First-principles data

LAK on r2SCAN geometries gives a Zn atom (bonded to 4 O; 3.24 Å from the defect) at an O vacancy holding one H (charge -1; as H on metal; the missing O was bonded to 4 Zn; nearest metals Zn at 1.7 Å, Zn at 1.8 Å, Zn at 2.3 Å, Zn at 3.2 Å and Zn at 3.4 Å) in amorphous indium-zinc oxide (1:2 In:Zn) (remark: such values missed their lab check; a learned potential made the glass; it may ionize in a larger cell; metals trap two of the electrons, and in HSE06 such forms are almost never as stable as charge +1; includes a lasting rearrangement of the glass) a ⁶⁷Zn quadrupole coupling constant (C_Q) of 6.4 MHz.
LAK on r2SCAN geometries gives a Zn atom (bonded to 4 O; 3.87 Å from the defect) at an O vacancy holding one H (charge -1; as H on metal; the missing O was bonded to 5 Zn; nearest metals Zn at 2.0 Å, Zn at 2.0 Å, Zn at 2.2 Å, Zn at 2.4 Å and Zn at 2.5 Å) in amorphous Ga-Zn oxide (Ga:Zn = 1:5) (remark: such values missed their lab check; a learned potential made the glass; it may ionize in a larger cell; metals trap two of the electrons, and in HSE06 such forms are almost never as stable as charge +1) a ⁶⁷Zn quadrupole coupling constant (C_Q) of -12.0 MHz.
LAK on r2SCAN geometries gives a Zn atom (bonded to 4 O; 3.89 Å from the defect) at an O vacancy (charge +2; the missing O was bonded to 2 Ga and 2 Zn; nearest metals Ga at 2.2 Å, Zn at 2.4 Å, Zn at 2.5 Å, Ga at 2.6 Å and Ga at 3.2 Å) in amorphous Ga-Zn oxide (Ga:Zn = 1:1) (remark: such values missed their lab check; a learned potential made the glass; the sign means little, as η is near 1) a ⁶⁷Zn quadrupole coupling constant (C_Q) of -21.9 MHz.
r2SCAN with semicore states gives a Zn atom (bonded to 5 O at 1.98 to 2.20 Å) in amorphous 2:1:3 indium-gallium-zinc oxide (quenched, defect-free, sample ID 4) (remark: such values missed their lab check; a learned potential made the glass) a ⁶⁷Zn quadrupole coupling constant (C_Q) of -12.6 MHz.